First-principles data

At the r2SCAN+SOC level, SrMg2PtGe (No. 107) shows a formation energy per atom of -0.69 eV atom⁻¹.
At the DFT (PBEsol) level, SrZn2TeO6 (No. 148) shows a formation energy per atom of -1.71 eV atom⁻¹.
According to DFT-LDA, CsZnI3 (No. 36) (remark: doubtful: it includes the strain energy of another functional's geometry) has a formation energy per atom of -1.26 eV atom⁻¹.
At the HSE06 hybrid DFT level, Ti6In2C (P4/mmm) (remark: doubtful: it includes the strain energy of another functional's geometry) shows a formation energy per atom of -0.40 eV atom⁻¹.
At the r2SCAN meta-GGA level, Ge5C (P21) (remark: doubtful: it relaxed to a cell whose proportions differ from the given one's by over 8%) shows a formation energy per atom of 0.59 eV atom⁻¹.
According to DFT-LDA, Rb3LuCl6 (No. 148) has a formation energy per atom of -2.30 eV atom⁻¹.
According to r2SCAN meta-GGA, ScInAl2N4 (No. 12) has a formation energy per atom of -1.13 eV atom⁻¹.
At the RPA@r2SCAN level, IrIn2 (No. 225) shows a formation energy per atom of -0.22 eV atom⁻¹.
At the HSE06 hybrid DFT level, CaAs2 (No. 63) (remark: doubtful: it includes the strain energy of another functional's geometry) shows a formation energy per atom of -0.74 eV atom⁻¹.
According to mBEEF, Ti3Al3Si2C4 (No. 164) has a formation energy per atom of -0.35 eV atom⁻¹.
According to BLYP, CoAuIn (No. 74) has a formation energy per atom of 0.13 eV atom⁻¹.
According to DFT-LDA, LaZnPO (No. 166) (remark: doubtful: it includes the strain energy of another functional's geometry) has a formation energy per atom of -2.04 eV atom⁻¹.
According to DFT (PBEsol), LiRuBi2O6 (No. 146) (remark: not the ground state) has a formation energy per atom of -1.30 eV atom⁻¹.
At the r2SCAN+SOC level, Cs2Na3H5 (C2/m) shows a formation energy per atom of -0.25 eV atom⁻¹.
According to DFT-LDA, Ti4N2AsSb (No. 187) has a formation energy per atom of -1.44 eV atom⁻¹.
At the DFT (PBEsol) level, ZrRhPdAl (No. 216) shows a formation energy per atom of -0.86 eV atom⁻¹.
At the DFT (PBEsol) level, BaCaCd2Ag2 (No. 164) shows a formation energy per atom of -0.30 eV atom⁻¹.
At the PBEsol+D3 level, Sr2ZnSbBi (No. 36) (remark: doubtful: it includes the strain energy of another functional's geometry) shows a formation energy per atom of -0.76 eV atom⁻¹.
According to DFT (PBEsol), CdHgIn2F10 (P-1) has a formation energy per atom of -2.13 eV atom⁻¹.
According to rVV10, Mo3WTe8 (No. 187) has a formation energy per atom of -0.09 eV atom⁻¹.
According to DFT (PBEsol), MgCdSTe (No. 156) has a formation energy per atom of -0.73 eV atom⁻¹.
At the optB88-vdW level, NbTi3Si4 (No. 6) shows a formation energy per atom of -0.65 eV atom⁻¹.
According to DFT (PBEsol), Mo2Si (No. 139) has a formation energy per atom of -0.24 eV atom⁻¹.
According to r2SCAN meta-GGA, LaLuH4 (No. 123) (1/1 superlattice) has a formation energy per atom of -0.73 eV atom⁻¹.
At the AM05 level, InGaBP3 (No. 8) (remark: doubtful: it includes the strain energy of another functional's geometry) shows a formation energy per atom of -0.17 eV atom⁻¹.
According to rMS-RPBEl, Hf4PbSiAs6 (No. 121) has a formation energy per atom of -0.58 eV atom⁻¹.
At the HSE06 hybrid DFT level, InLaYAl (No. 216) shows a formation energy per atom of -0.52 eV atom⁻¹.
At the DFT (PBEsol) level, Ba2HfZrN4 (No. 82) shows a formation energy per atom of -1.39 eV atom⁻¹.
According to HSE06 hybrid DFT, Nb5TaIr2 (No. 115) (remark: doubtful: it includes the strain energy of another functional's geometry) has a formation energy per atom of -0.56 eV atom⁻¹.
At the HSE06 hybrid DFT level, CdAg2ZrS4 (No. 82) shows a formation energy per atom of -0.85 eV atom⁻¹.
At the PET-OMat-S (machine-learned potential) level, Pt3Ag (Cmmm) shows a formation energy per atom of -0.02 eV atom⁻¹.
According to HSE06 hybrid DFT, ZnCdAl2As2O2 (No. 4) has a formation energy per atom of -1.06 eV atom⁻¹.